DFT results

adlayer of Cp on Si-terminated TiSi(210) (axes b < c < a), 0.97 nm² of surface per periodic cell | rev-vdW-DF2 (remark: a forced packing, past saturation) | work function at an adsorbate density of 5.1 nm⁻² 4.06 eV | Bader net charge per adsorbed species (mean) at 5.1/nm² -0.56 e
Pd2Si [P-62m], isolated [0001] wire in vacuum, 0.96 nm in diameter,, 18 atoms/cell, cell formula Pd12Si6 | r2SCAN (remark: this method missed its lab check on elements' work functions) | work function 4.47 eV